DFT results

compound	space group	case	method	remark	result
BaBiCuS3	Cmcm	-	HSE06	-	calculated minimum direct energy gap 2.26 eV
NdMgRh4	F-43m	-	r2SCAN	4f levels left out	calculated band gap 0.00 eV
Li6AlP3	I-4m2	-	LAK	-	atomic volume 14.8 Å^3/atom
RbLiFeTe2	I-4m2	-	r2SCAN	-	atomic volume 29.9 Å^3/atom
Pd3As5Br21	P-1	-	r2SCAN+rVV10	-	density 4.26 g cm⁻³; signed distance to the hull of all other phases (positive above) 27 meV per atom; cohesive energy per atom 2.49 eV/atom
NaPO3	P21	-	a learned potential, which relaxed it where DFT didn't	-	equilibrium volume predicted by a machine-learned interatomic potential 13.36 Å^3/atom; formation energy of the structure optimised solely with a machine-learnt potential -2.497 eV/atom; distance to the convex hull for the structure optimised solely with a machine-learnt potential 35 meV per atom
K35F39	P2/m	-	r2SCAN+rVV10	-	shear modulus 9 GPa; Young's modulus E 24 GPa
CsAgCl2	I-4m2	-	r2SCAN	-	electronic dielectric permittivity ε_el (r2SCAN meta-GGA) 3.03
LiB	R-3m	-	HSE06	-	calculated band gap 0.00 eV
Na3Co3Te2O12	P-1	-	r2SCAN+rVV10	-	density 5.53 g cm⁻³; signed distance to the hull of all other phases (positive above) 75 meV per atom; cohesive energy per atom 4.28 eV/atom
AlSiTe3	R-3	gap: HSE06, wavelength: 589, thickness: 500	r2SCAN+rVV10	-	calculated Kane energy at the minimum direct band gap 0.12 eV
HgTlSi7As	P3m1	-	HSE06	-	calculated band gap 0.00 eV
BaPt2Cd2	I4/mmm	-	PBE	-	density 10.22 g cm⁻³; signed distance to the hull of all other phases (positive above) -3 meV per atom; cohesive energy per atom 3.46 eV/atom; total density of states (TDOS) at E_F 0.42 per eV per atom
NaNiRuO4	Imma	-	r2SCAN+U	-	site magnetic moment (max.) 1.58 Bohr magnetons; magnetization 0.14 T; absolute spin polarisation at the Fermi level 100 %; energy by which FM order is favored over the best competing order -139 meV per magnetic atom
KTlI2	P-6m2	-	r2SCAN	-	density 3.75 g cm⁻³; cohesive energy per atom 2.53 eV/atom
Zr3Cd	Pm-3m	-	r2SCAN	-	bulk elastic modulus 96 GPa
CdI2-type iron(II) iodide	-	-	HSE06	-	calculated band gap 2.33 eV
K2CaBeF6	Fm-3m	-	PBE	-	E_form -3.16 eV/atom
K2Ga4O7	P-31m	-	r2SCAN	-	atomic volume 11.9 Å^3/atom
KNbS2	P63/mmc	-	r2SCAN	-	E_form -1.40 eV/atom
MnFe2Au	Fm-3m	-	r2SCAN	-	density 10.58 g cm⁻³; cohesive energy per atom 3.77 eV/atom; total density of states (TDOS) at E_F 0.683 per eV per atom
UPdAs	P63/mmc	-	r2SCAN	-	density 10.97 g cm⁻³; signed distance to the hull of all other phases (positive above) 14 meV per atom; cohesive energy per atom 5.04 eV/atom; total density of states (TDOS) at E_F 0.12 per eV per atom
Li4B3N3Se2	R32	-	r2SCAN	-	magnetization M 0.00 Bohr magnetons per atom
NaAu5	P6/mmm	-	r2SCAN	-	density 13.62 g cm⁻³; signed distance to the hull of all other phases (positive above) -20 meV per atom; cohesive energy per atom 3.24 eV/atom; total density of states (TDOS) at E_F 0.22 per eV per atom
RbFeF5	P4/m	-	r2SCAN+U	-	atomic volume 16.4 Å^3/atom
VCl2	Pmmn	-	r2SCAN+U	-	magnetization M 0.00 Bohr magnetons per atom
Li6NI2Cl	Fm-3m	-	r2SCAN	-	atomic volume 18.6 Å^3/atom
ThBC8	P-1	-	r2SCAN+rVV10	-	calculated band gap 0.00 eV
V2CrH6	Immm	-	r2SCAN	-	density 4.46 g cm⁻³; signed distance to the hull of all other phases (positive above) -6 meV per atom; cohesive energy per atom 3.19 eV/atom; total density of states (TDOS) at E_F 0.23 per eV per atom
Cs2Ga2Te3Se	Imm2	-	r2SCAN	-	magnetization M 0.00 Bohr magnetons per atom
MgRu5Sn4	R-3m	-	r2SCAN	-	density 10.39 g cm⁻³; signed distance to the hull of all other phases (positive above) -1 meV per atom; cohesive energy per atom 4.78 eV/atom; total density of states (TDOS) at E_F 0.27 per eV per atom
Zn4MnO5	P3m1	-	r2SCAN+U	-	site magnetic moment (max.) 3.96 Bohr magnetons; magnetization 0.00 T; energy by which FM order is favored over the best competing order -124 meV per magnetic atom